Calculated properties

At the HSE06 + SOC level, n-type carriers in Ge$_2$Sb$_2$Se$_5$ (P-3m1) shows a (S²σ/τ)_max at T = 600 K subject to abs(S) ≥ 100 μV/K of 22 ×10¹⁰ W/(m K² s) and a (S²σ/τ)_max at T = 900 K subject to abs(S) ≥ 100 μV/K of 26 ×10¹⁰ W/(m K² s).
According to r2SCAN and r2SCAN+rVV10, SiSeS (C2/m) has a highest polar longitudinal optical phonon frequency of 584 cm⁻¹.
At the r2SCAN+U level, MgCrBO$_4$ (Pnma) (at 300 K) shows a cutoff frequency for 50% of the phonon heat transport of 115 cm⁻¹ and a cutoff frequency for 90% of the phonon heat transport of 234 cm⁻¹.
According to r²SCAN, Sr$_3$ZrF$_{10}$ (Cmcm) (remark: has imaginary modes; without LO-TO splitting) has a highest Γ-point phonon frequency of 588 cm⁻¹.